Computed values

According to r2SCAN, Ga4N3As (No. 156) ([1-100] axis strained by +3%, remaining dimensions unchanged) has a mean density of states in a window of roughly ±0.2 eV centred on EF of 0.074 states/eV per atom, an E_strain of 8.427 meV/atom and a σ_uniaxial (tensile > 0) of 6.562 GPa.

At the LDA level, CoB (No. 63) shows a mean density of states in a window of roughly ±0.2 eV centred on EF of 0.354 states/eV per atom and a mean Fermi velocity ⟨vF⟩ of 3.214 10⁵ m/s.

According to r2SCAN+rVV10, Sc2CuGa (No. 123) has a mean density of states in a window of roughly ±0.2 eV centred on EF of 0.719 states/eV per atom.

According to HSE06, Ta4C3Si (Pmm2) has a mean density of states in a window of roughly ±0.2 eV centred on EF of 0.182 states/eV per atom, a polycrystalline shear modulus in the Voigt-Reuss-Hill approximation of 100.3 GPa, a Young's modulus (Voigt–Reuss–Hill average) of 266.0 GPa, a Poisson's ratio νH in the Hill approximation of 0.326, a longitudinal sound speed in the polycrystalline material of 5.528 km s⁻¹ and a speed of sound (shear waves, polycrystal) of 2.808 km s⁻¹.

At the LDA level, NiCu3 (No. 139) shows a mean density of states in a window of roughly ±0.2 eV centred on EF of 0.458 states/eV per atom and a mean Fermi velocity ⟨vF⟩ of 5.514 10⁵ m/s.

At the r2SCAN level, YCu3Ge (P4mm) shows a mean density of states in a window of roughly ±0.2 eV centred on EF of 0.445 states/eV per atom, a direction-averaged Drude plasma frequency of 5.625 eV, a ħω_p,ab of 5.307 eV, an intraband plasma energy for polarisation parallel to the c axis of 6.213 eV, a bulk resistivity × MFP, directional mean of 11.20 10⁻¹⁶ Ω m² and an ab-plane ρ × λ of 11.55 10⁻¹⁶ Ω m².

According to HISS, Mg5In (No. 155) has a mean density of states in a window of roughly ±0.2 eV centred on EF of 0.344 states/eV per atom.

According to HSEsol, TaFePtPd (No. 119) ((001)-plane biaxial strain: +2%, cell clamped out of plane) has a mean density of states in a window of roughly ±0.2 eV centred on EF of 0.412 states/eV per atom, a spin polarization near the Fermi level of -22.58 %, a maximum site-projected spin moment of 2.960 Bohr magnetons, an E_strain of 17.51 meV/atom and an average in-plane stress (tensile positive) of 9.031 GPa.

According to LAK, HfTi2AlC4 (No. 47) (in the unit cell of HfZr2AlC4) has a mean density of states in a window of roughly ±0.2 eV centred on EF of 0.369 states/eV per atom.

At the rVV10 level, GeSnS3Te (P3m1) shows a mean density of states in a window of roughly ±0.2 eV centred on EF of 0.436 states/eV per atom.

According to LDA (VWN), Ba2IrZnO6 (No. 225) (remark: not the ground state) has a mean density of states in a window of roughly ±0.2 eV centred on EF of 0.541 states/eV per atom, a spin polarization near the Fermi level of 21.42 % and a maximum site-projected spin moment of 0.981 Bohr magnetons.

At the PBEsol level, V6WSi (No. 200) shows a mean density of states in a window of roughly ±0.2 eV centred on EF of 0.816 states/eV per atom, a polycrystalline shear modulus in the Voigt-Reuss-Hill approximation of 86.48 GPa, a Young's modulus (Voigt–Reuss–Hill average) of 228.5 GPa, a single-crystal elastic constant C11 of 329.7 GPa, a single-crystal elastic constant C12 of 155.0 GPa and a single-crystal elastic constant C44 of 85.90 GPa.

According to r2SCAN, Y2Ta2GeSi (P4mm) has a mean density of states in a window of roughly ±0.2 eV centred on EF of 0.932 states/eV per atom, a direction-averaged Drude plasma frequency of 2.893 eV, an intraband plasma energy for polarisation parallel to the c axis of 2.786 eV, a bulk resistivity × MFP, directional mean of 14.85 10⁻¹⁶ Ω m², an ab-plane ρ × λ of 13.79 10⁻¹⁶ Ω m² and an out-of-plane (c-axis) ρλ product of 17.57 10⁻¹⁶ Ω m².

According to LDA, Pb2HfNbO6 (R3m) has a mean density of states in a window of roughly ±0.2 eV centred on EF of 0.416 states/eV per atom.

According to WC, La3Ag (No. 123) has a mean density of states in a window of roughly ±0.2 eV centred on EF of 1.453 states/eV per atom and a mean Fermi velocity ⟨vF⟩ of 2.942 10⁵ m/s.

At the optPBE-vdW level, Ca2Pd3Si (No. 166) shows a mean density of states in a window of roughly ±0.2 eV centred on EF of 0.317 states/eV per atom.

According to optB88-vdW, CaAlSi (No. 74) has a mean density of states in a window of roughly ±0.2 eV centred on EF of 0.370 states/eV per atom.

According to SOGGA11, orthorhombic NiGe (Pnma) (+3% uniaxial strain along [010]) has a mean density of states in a window of roughly ±0.2 eV centred on EF of 0.384 states/eV per atom and a σ_uniaxial (tensile > 0) of 2.174 GPa.

According to r2SCAN+rVV10, Nb2Pd (No. 69) has a mean density of states in a window of roughly ±0.2 eV centred on EF of 0.672 states/eV per atom and a mean Fermi velocity ⟨vF⟩ of 5.318 10⁵ m/s.

According to HSE06, Sn2PbSi (No. 156) has a mean density of states in a window of roughly ±0.2 eV centred on EF of 0.098 states/eV per atom.

At the LAK level, MgNbPt2 (No. 123) shows a mean density of states in a window of roughly ±0.2 eV centred on EF of 0.369 states/eV per atom.

According to HISS, Mg2ZnSi (No. 38) has a mean density of states in a window of roughly ±0.2 eV centred on EF of 0.232 states/eV per atom and a mean Fermi velocity ⟨vF⟩ of 9.907 10⁵ m/s.

According to SCAN+rVV10, Ti3Zn2Ga (No. 123) (biaxially strained by +1.5% in the (001) plane) has a mean density of states in a window of roughly ±0.2 eV centred on EF of 0.872 states/eV per atom, an E_strain of 1.329 meV/atom and an average in-plane stress (tensile positive) of 0.900 GPa.

At the WC level, TaSi (Cmcm) shows a mean density of states in a window of roughly ±0.2 eV centred on EF of 0.517 states/eV per atom.

At the r2SCAN level, TaWRu4Ir2 (No. 12) shows a mean density of states in a window of roughly ±0.2 eV centred on EF of 0.781 states/eV per atom.

At the PBEsol level, Nb4Ag3 (P6/mmm) shows a mean density of states in a window of roughly ±0.2 eV centred on EF of 0.989 states/eV per atom, a polycrystalline shear modulus in the Voigt-Reuss-Hill approximation of 64.75 GPa, a Young's modulus (Voigt–Reuss–Hill average) of 172.7 GPa, a single-crystal elastic constant C11 of 273.7 GPa, a single-crystal elastic constant C12 of 153.6 GPa and a single-crystal elastic constant C13 of 99.73 GPa.

At the r2SCAN level, GeSi7C2 (No. 160) (biaxially strained by -1% in the (0001) plane) shows a mean density of states in a window of roughly ±0.2 eV centred on EF of 0.079 states/eV per atom, an E_strain of 2.421 meV/atom and an average in-plane stress (tensile positive) of -2.233 GPa.

According to PBEsol, Sc2TeS (No. 194) (biaxially strained by -1.2% in the (0001) plane) has a mean density of states in a window of roughly ±0.2 eV centred on EF of 0.299 states/eV per atom, an E_strain of 2.684 meV/atom and an average in-plane stress (tensile positive) of -1.785 GPa.

At the PBEsol level, MgNi2Ga (No. 123) (in the unit cell of MgPt2Ga) shows a mean density of states in a window of roughly ±0.2 eV centred on EF of 0.572 states/eV per atom, a mean Fermi velocity ⟨vF⟩ of 4.558 10⁵ m/s and a maximum site-projected spin moment of 0.000 Bohr magnetons.

According to AM05, In4GaP3Bi2 (No. 44) has a mean density of states in a window of roughly ±0.2 eV centred on EF of 0.086 states/eV per atom.

According to PBEsol, Sr3Ga2SnPb (Imm2) (on the lattice of Sr3Ga2SnGe) has a mean density of states in a window of roughly ±0.2 eV centred on EF of 0.295 states/eV per atom.

At the HSE06 level, A15 V3Si (Pm-3n) (-2% uniaxial strain along [110]) shows a mean density of states in a window of roughly ±0.2 eV centred on EF of 0.846 states/eV per atom, an E_strain of -2.371 meV/atom and a σ_uniaxial (tensile > 0) of -0.164 GPa.